DFT results

Task: estimate the DFT (r2SCAN) result for La3Rh2PdIn3 (P-62m, No. 189).
Answer: states at the Fermi level per eV per atom of its element (La 5d) 0.63, states at the Fermi level per eV per atom of its element (La 4f) 0.080, states at the Fermi level per eV per atom of its element (Rh 4d) 0.32, states at the Fermi level per eV per atom of its element (Pd 4d) 0.17, states at the Fermi level per eV per atom of its element (In 5s) 0.029 and states at the Fermi level per eV per atom of its element (In 5p) 0.51

Q: What does DFT (r2SCAN) give for Sr2Pd3PtGe4 (P-4m2, No. 115)?
A: The states at the Fermi level per eV per atom of its element (Sr 4d) is 0.38, the states at the Fermi level per eV per atom of its element (Pd 4d) is 0.26, the states at the Fermi level per eV per atom of its element (Pt 5d) is 0.41, the states at the Fermi level per eV per atom of its element (Ge 4s) is 0.048 and the states at the Fermi level per eV per atom of its element (Ge 4p) is 0.48.

Q: What does DFT (r2SCAN) give for MgAuZn (P-62m, No. 189)?
A: The states at the Fermi level per eV per atom of its element (Au 5d) is 0.032 and the states at the Fermi level per eV per atom of its element (Zn 3d) is 0.005.

Q: What does DFT (r2SCAN) give for TiFeGe2 (P4/nmm)?
A: The states at the Fermi level per eV per atom of its element (Ti 3d) is 0.79, the states at the Fermi level per eV per atom of its element (Fe 3d) is 0.48, the states at the Fermi level per eV per atom of its element (Ge 4s) is 0.016 and the states at the Fermi level per eV per atom of its element (Ge 4p) is 0.19.

Q: What does DFT (r2SCAN) give for NbSn5 (Pmma, No. 51)?
A: The states at the Fermi level per eV per atom of its element (Nb 4d) is 0.95, the states at the Fermi level per eV per atom of its element (Sn 5s) is 0.059 and the states at the Fermi level per eV per atom of its element (Sn 5p) is 0.27.

Q: What does DFT (r2SCAN) give for ZrMoSi (Pmmn, No. 59)?
A: The states at the Fermi level per eV per atom of its element (Zr 4d) is 0.59, the states at the Fermi level per eV per atom of its element (Mo 4d) is 0.64 and the states at the Fermi level per eV per atom of its element (Si 3p) is 0.15.

Q: What does DFT (r2SCAN) give for Ti2Ta6W (P-3m1, No. 164)?
A: The states at the Fermi level per eV per atom of its element (Ti 3d) is 1.32, the states at the Fermi level per eV per atom of its element (Ta 5d) is 0.91 and the states at the Fermi level per eV per atom of its element (W 5d) is 0.62.

Q: What does DFT (r2SCAN) give for V3Ru3Si2 (R3m, No. 160)?
A: The states at the Fermi level per eV per atom of its element (V 3d) is 0.69, the states at the Fermi level per eV per atom of its element (Ru 4d) is 0.33 and the states at the Fermi level per eV per atom of its element (Si 3p) is 0.039.